compound, system, method, remark, result
bare GaAs(110), "etch step *AsH2 + *AsH → *As + AsH3(g) (AsH3 forming from AsH2 and a neighbouring AsH; once the site has reacted with 3 HBr), 1.35 nm² cell", transition-state theory on HSE06-D3(BJ)//r²SCAN+rVV10, not checked against measurements; the initial surface may have a lower form; the products lie above the transition state, lg(k/s⁻¹) for surmounting the energy barrier at 25 °C 4.0; lg(k/s⁻¹) for surmounting the energy barrier at 250 °C 7.6; lg(k/s⁻¹) for surmounting the energy barrier at 600 °C 9.6
aqueous cleavage of the Si-Si bond of SiH(OSiH3)2-SiH3 (a cluster model of silicon's native oxide) by acid hydrolysis with H3O⁺, "3 further explicit waters, etchant at 1 mol/L, direct path with no adduct", LC-ωPBE-D3(BJ)/SMD//B3LYP-D4, "this method missed its lab check; probably too high, as the hydronium must stay beside the bond", ΔG of the reactant complex vs. separated reactants (25 °C) 42.9 kJ mol⁻¹; free energy of activation (ΔG‡) measured from the separate reactants for Si-Si bond rupture accompanied by Si-O bond formation and 2 hydrogen transfers at 25 °C 168.9 kJ mol⁻¹; Gibbs free energy change from the separated reactants to the product complex at 25 °C -64.3 kJ mol⁻¹